Calculated properties

harmonic transition-state theory on r2SCAN+rVV10//rev-vdW-DF2 predicts that the reaction Ru(CH2CHCH2)2(cod)* → Ru(CH2CHCH2)(CH2CHCH)(cod)* + H* on Ru(0001) precovered with 1.9 CH2CHCH2 per nm² (1.59 nm² cell, cod: 1,5-cyclooctadiene) (remark: the same calculation in rev-vdW-DF2 missed its lab check on clean surfaces' barriers; any barrier to entering the layer is left out; may be too fast, as any rise to the separated fragments isn't counted) has a log10 of the reaction probability per collision from the gas (300 °C, if the layer doesn't block it) of 0.0.